Task: estimate the r2SCAN meta-GGA result for Rb3K2TeO6 (C2/m).
Answer: D(E_F) with spin-orbit interaction 0.81 per eV per atom

Q: What does r2SCAN meta-GGA give for WMoRh (I4mm)?
A: The D(E_F) with spin-orbit interaction is 0.39 per eV per atom.

Q: What does r2SCAN meta-GGA give for NiPd14Au (Amm2)?
A: The D(E_F) with spin-orbit interaction is 1.15 per eV per atom.

Task: estimate the r2SCAN meta-GGA result for Ni2Pt4Cu3 (C2/m).
Answer: D(E_F) with spin-orbit interaction 0.65 per eV per atom and atomization energy per atom with SOC 4.72 eV per atom

Task: estimate the r2SCAN meta-GGA result for Y2Rh4Sn3 (Cmce).
Answer: D(E_F) with spin-orbit interaction 0.56 per eV per atom

Q: What does r2SCAN meta-GGA give for La4Rh7Sb6 (Im-3m)?
A: The D(E_F) with spin-orbit interaction is 0.58 per eV per atom.

Task: estimate the r2SCAN+rVV10 result for NaHgI (I4/mmm).
Answer: D(E_F) with spin-orbit interaction 0.07 per eV per atom

Q: What does r2SCAN meta-GGA give for La5Au2Sb (I4/mcm)?
A: The D(E_F) with spin-orbit interaction is 0.93 per eV per atom.

Q: What does r2SCAN meta-GGA give for WPt (Pmma)?
A: The D(E_F) with spin-orbit interaction is 0.61 per eV per atom and the atomization energy per atom with SOC is 6.60 eV per atom.

Q: What does r2SCAN+rVV10 give for Rb3Sc3SnSe8 (R-3m)?
A: The D(E_F) with spin-orbit interaction is 0.007 per eV per atom.

Task: estimate the r2SCAN meta-GGA result for LaScPt (P4/nmm).
Answer: D(E_F) with spin-orbit interaction 1.03 per eV per atom and atomization energy per atom with SOC 5.32 eV per atom

Task: estimate the r2SCAN meta-GGA result for Y5Pt2Ge5 (C2/m).
Answer: D(E_F) with spin-orbit interaction 0.33 per eV per atom